DFT results

Calculations on pyrite-type ZnSe2 (space group Pa-3) (temperature: 600, bands: hse06, carriers: electrons, doping: 19) with strained cells' levels (r2SCAN, without spin-orbit coupling) yield a deformation potential Ξ of the conduction band of 2.5 eV.

With DFT (r2SCAN), we obtain for Ba4CoOs2O12 (space group R-3m) a heat of formation of -2.12 eV per atom.

With OFR2, we obtain for Cr3IrN (space group Pm-3m) a heat of formation of -0.36 eV per atom.

Calculations on rhombohedral Y3BiO6 (space group R-3, #148) with hybrid DFT (HSE06) yield a calculated E_gap of 3.84 eV.

Calculations on a tetragonal ZrSi2(102) slab (space group P42/nmc, #137) with DFT (r2SCAN) yield a workfunction of 4.59 eV. Experiment gives ZrSi2 (Cmcm) a work function of 3.95 eV.

Calculations on rhombohedral SnGe2I6 (space group R-3, #148) with r2SCAN+rVV10 yield a heat of formation of -0.38 eV per atom.

Calculations on tetragonal BaNiC2 (space group P41, #76) (temperature: 600, bands: hse06, carriers: electrons, doping: 19) with r2SCAN's bands fitted to HSE06's (with spin-orbit coupling) yield an input bandgap (HSE06+SOC) of 1.60 eV.

Calculations on a tetragonal Ag2HgSnS4(001) slab (space group I-42m, #121) with r2SCAN+rVV10 (remark: may be polar) yield an E_surf of 0.99 J/m2.

Calculations on Y4SbTe3 (space group Pm-3m) with r2SCAN+rVV10 yield a heat of formation of -1.53 eV per atom.

With DFT (r2SCAN), we obtain for tetragonal CaAg2Sc2V2SiO12 (space group I41/acd, #142) a bulk modulus B of 114 GPa.

Calculations on TlCdAsSe3 (space group Pmn21) with DFT (r2SCAN) yield a calculated E_gap of 1.60 eV.

Calculations on KIn4(PF6)4Br (space group I4) with a fit to the RPA's screening (on r2SCAN's bands) yield an inverse screening length of 1.28 Å⁻¹.

Calculations on monoclinic Cs2BiSb (space group P21, #4) with r2SCAN+rVV10 yield a ρ_calc of 5.18 g/cm3, a formation energy ΔEcp relative to the most competing phases of 3 meV/atom and an atomisation energy per atom of 2.30 eV per atom.

Calculations on monoclinic LiCu3Ti2O6 (space group C2/m, #12) with Meep, on r2SCAN+U with the gap of HSE06 yield a wire-grid PER at 193 nm of 31.0 dB and a WGP transmittance at 193 nm of 28 %.

Calculations on hexagonal Cu3In (space group P63/mmc, #194) (start: r²SCAN) with G₀W₀@r2SCAN yield a G0W0 electron lifetime at 2 eV of 13.5 fs, an electron IMFP at 2 eV (G0W0) of 16.1 nm, an inelastic lifetime τ of 2 eV holes in the G0W0 approximation of 18.8 fs, a hole λ_inel (2 eV, G₀W₀) of 3.8 nm and an electron IMFP at 5 eV (G0W0) of 4.5 nm.

With anisotropic Eliashberg theory in PBEsol, we obtain for rhombohedral CaAl3 (space group R-3m, #166) a superconducting critical temperature Tc (anisotropic Migdal–Eliashberg) of 1.0 K.

With DFT (PBEsol), we obtain for an orthorhombic Ni3ZnAlGe5(001) slab (space group Immm, #71) (spin polarization neglected) an E_surf of 1.07 J/m2.

Calculations on monoclinic Cs2RbAsTe3 (space group C2/c, #15) (temperature: 300) with Boltzmann equation in r2SCAN+rVV10 yield an average κL at 300 K (BTE, r2SCAN) of 0.27 W m-1 K-1, a worst-direction phonon thermal conductivity kph at 300 K (Boltzmann transport, r2SCAN) of 0.23 W m-1 K-1, a highest-to-lowest directional ratio of lattice thermal conductivity κl at 300 K obtained by solving the BTE with r2SCAN force constants of 1.38, a mean relative phonon linewidth at 300 K (dispersion-corrected r2SCAN) of 5.2 % and a relative coherence contribution to the lattice thermal conductivity at 300 K (dispersion-corrected r2SCAN) of 44 %.

With r2SCAN+rVV10, we obtain for a triclinic ordered Sb2Se2.25S0.75(01-1) slab (space group P-1, #2) an E_surf of 0.27 J/m2.

Calculations on CaInO2 (space group P4/mmm) with DFT (r2SCAN) yield a ρ_calc of 5.42 g/cm3, an atomisation energy per atom of 4.65 eV per atom and a D(EF) of 0.196 per eV per atom.

Calculations on an orthorhombic BaIn2O4(110) slab (space group Pna21, #33) with DFT (r2SCAN) yield an E_surf of 0.74 J/m2.

With DFT (r2SCAN), we obtain for rhombohedral LuCuMgTe3 (space group R3m, #160) a total magnetic moment per atom of 0.00 Bohr magnetons per atom.

Calculations on a monoclinic LiCr(TeO3)2(011) slab (space group P21, #4) with r2SCAN+U yield an E_surf of 0.72 J/m2.

Calculations on cubic Cu3CdSi4O12 (space group Im-3, #204) with r2SCAN+U (remark: the magnetic order is undecided) yield a max. atomic moment of 0.71 μB, a μ0M of 0.21 T and a ferromagnetic stabilization energy relative to the lowest competing magnetic order of 0.0 meV per magnetic atom.

Calculations on hexagonal BF3 (space group P63/m, #176) with rev-vdW-DF2 yield a heat of formation of -2.85 eV per atom.

Calculations on orthorhombic LuScAl2O6 (space group Ibca, #73) with r2SCAN with the gap of HSE06, with independent particles yield a largest principal value of the long-wavelength refractive index n∞ of 1.85 and a WDD single-effective-oscillator energy Eo of 11.7 eV.

Calculations on orthorhombic LiMgGa (space group Pnma, #62) with DFT (r2SCAN) yield a spectral width of the hyperbolic region of 0.00 eV, a chroma C* of 4, a lightness index L* of 86, a color coordinate a* of -2, a b* color value (+ yellow, − blue) of -3 and a smallest principal plasma frequency ħω_p of 3.05 eV.

Calculations on rhombohedral LiIn2Al3S8 (space group R3m, #160) with r2SCAN+rVV10 yield a ρ_calc of 3.48 g/cm3, a formation energy ΔEcp relative to the most competing phases of 8 meV/atom and an atomisation energy per atom of 4.19 eV per atom.

Calculations on tetragonal HfSn2O4 (space group P42/mbc, #135) with DFT (r2SCAN) yield a total magnetic moment per atom of 0.00 Bohr magnetons per atom.

With DFT (r2SCAN), we obtain for a Si-III(211) slab a workfunction of 4.79 eV. Experimentally, Si (Fd-3m) has a work function of 4.8 eV.

Calculations on rhombohedral SrCaSn2N4 (space group R-3m, #166) with r2SCAN+rVV10 yield a mean atomic volume of 13.6 Å³ per atom.

With r2SCAN+rVV10, we obtain for monoclinic ordered Sn0.5Ge0.5Te (space group Pm, #6) a ρ_calc of 6.15 g/cm3, a formation energy ΔEcp relative to the most competing phases of 34 meV/atom and an atomisation energy per atom of 3.28 eV per atom.